Mg7S3Te4 in R3m; DFT (PBEsol); formation energy -1.0 eV per atom